Calculations on the (110) surface of Ag5SiO4 in Pnnm (ending in 2 O (out of Ag2O2) over 2 Ag (out of Ag2O2) and Si, from the bulk band edges) with HSE06 yield a VBM depth below vacuum of 6.67 eV.
With HSE06, we obtain for the (101̄) facet of triclinic C₆H₁₂Ga₄O₁₈P₆ in No. 2 (terminated by a half-occupied layer of O, with a half-occupied layer of H, a half-occupied layer of H, a half-occupied layer of O and CO beneath, from the bulk band edges) a VBM depth below vacuum of 9.76 eV.
Calculations on the (101̄0) facet of trigonal IrSrTeO₆ in No. 149 (SrO₂-terminated, with Ir beneath, from the bulk band edges) with r²SCAN yield a VBM depth below vacuum of 3.84 eV.
Calculations on the (001) surface of Cu2CdSiSeS3 in Cm (ending in half a plane of Cu over 2 S, from the bulk band edges) with HSE06 yield a VBM depth below vacuum of 5.69 eV.
Calculations on the (011̄5) facet of rhombohedral ScAuO₂ in No. 166 (terminated by a half-occupied layer of Au, with O beneath, from the bulk band edges) with HSE06 yield a VBM depth below vacuum of 5.12 eV.
Calculations on the (210) facet of cubic ordered In₀.₂₅Al₀.₇₅Sb in No. 215 (Sb-terminated, with InAl beneath, from the bulk band edges) with r²SCAN+rVV10 yield a VBM depth below vacuum of 4.61 eV.
Calculations on the (022̄1) facet of rhombohedral BaGe₇P₁₂ in No. 148 (P-terminated, with Ge beneath, from the bulk band edges) with r²SCAN yield a VBM depth below vacuum of 5.18 eV.
Calculations on the (-111) surface of CuP10 in P-1 (ending in P over 2 Cu, from the bulk band edges) with r²SCAN+rVV10 yield a VBM depth below vacuum of 5.04 eV.
With HSE06, we obtain for the (11-20) surface of Bi2NiTiO6 in R3 (ending in half a plane of O over O, from the bulk band edges) a VBM depth below vacuum of 6.38 eV.
Calculations on the (201) surface of Mg2CoH5 in P4/nmm (ending in 2 H (out of CoH4) over half a plane of Mg2H2, CoH2 (out of CoH4) and 2 Mg, from the bulk band edges) with r²SCAN yield a VBM depth below vacuum of 3.58 eV.
With r²SCAN+rVV10, we obtain for the (001) facet of tetragonal ordered Mg₀.₂Hg₀.₄Cd₀.₄Te in No. 119 (terminated by a half-occupied layer of Hg, with Te and Cd beneath, from the bulk band edges) a VBM depth below vacuum of 5.18 eV.
With r²SCAN, we obtain for the (0001) facet of trigonal Cu₂Mg₂Sr₃P₄ in No. 164 (Mg-terminated, with P beneath, from the bulk band edges) a VBM depth below vacuum of 2.61 eV.